Calculated properties

Crystal; Space group; Method; Average volume per atom [Å³/atom]
Bi2SF4; P42/mnm, no. 136; DFT-r2SCAN; 15
BaMgSn; P63/mmc, no. 194; DFT-r2SCAN; 35
Tl2SrTe2; R-3m, no. 166; r2SCAN+rVV10; 36
MgAgP; F-43m; DFT-r2SCAN; 19
Mg2CuAuBi2; Pm, no. 6; DFT-r2SCAN; 23
CaMg3Pt2; C2/m; DFT-r2SCAN; 21
MgIr2Ga3; Cmmm; DFT-r2SCAN; 18
Mg4Au5Al; P4/mmm; DFT-r2SCAN; 17
In(NH3)2F3; C2/m, no. 12; r2SCAN+rVV10; 9
Rb3GdI4Br2; C2, no. 5; r2SCAN+rVV10; 48
PmDyO2Se; P21/m, no. 11; DFT-r2SCAN; 19
NaTlCl4; I41/a, no. 88; r2SCAN+rVV10; 26
FrCeAuSe3; Cmcm, no. 63; r2SCAN+rVV10; 31
MnNi2Pd9; P4/mmm, no. 123; DFT-r2SCAN; 14
KBa3TaO6; R-3c, no. 167; DFT-r2SCAN; 17
Ni3Au2Sn2; R-3m; DFT-r2SCAN; 16
K2Zn2BiSb; P-6m2, no. 187; r2SCAN+rVV10; 31
LaCeHgO2; I4mm; DFT-r2SCAN; 22
TaPd5Al4; P4/mmm; DFT-r2SCAN; 15
Y3MgIn2; P4/mmm, no. 123; DFT-r2SCAN; 27
SrLaPd4; F-43m; DFT-r2SCAN; 20
Ti4AlGe7; I-4m2, no. 119; DFT-r2SCAN; 16
CsAg2SbSe4; I222; r2SCAN+rVV10; 31
LaPaN2Se; I4mm; DFT-r2SCAN; 20
La2Cu4Ge3Si; P-4m2; DFT-r2SCAN; 18
ScMg6Ag; P4/mmm, no. 123; DFT-r2SCAN; 21
IrCu3; R-3m, no. 166; DFT-r2SCAN; 12
LaCe2Pd4Si4; Immm, no. 71; DFT-r2SCAN; 20
Th(SeO3)2 (thorium selenite); Pna21, no. 33; DFT-r2SCAN; 15
TlAgBiCl6; C2, no. 5; r2SCAN+rVV10; 30
C14H10F2N2O2; P21/c, no. 14; r2SCAN+rVV10; 9
La2ScAg3Sn4; P-4m2, no. 115; DFT-r2SCAN; 25